DFT results

We ran optB88-vdW//r2SCAN+rVV10 on the reaction [C2H3O2]* + Ru(tmm)(CO)3 → [C2H3O2]Ru(tmm)(CO)2* + CO (Ru(tmm)(CO)3 = tricarbonyl(trimethylenemethane)ruthenium) at a full inhibitor layer of acetic acid (bound by AcOH + OH* → C2H3O2* + H2O; 0.7 per nm²) on methyl-terminated amorphous SiO2 with residual OH (2.8 Si-CH3 and 1.4 OH per nm²), a model of SiOCH (simulation cell cross-section 1.45 nm²) (remark: not checked against measurements; an unconfirmed saddle; one patch of a glass that a learned potential made; the slab may have a lower form) and found that its apparent activation energy relative to the separated reactants is 1.31 eV and its activation barrier from the adsorbed state is 1.98 eV.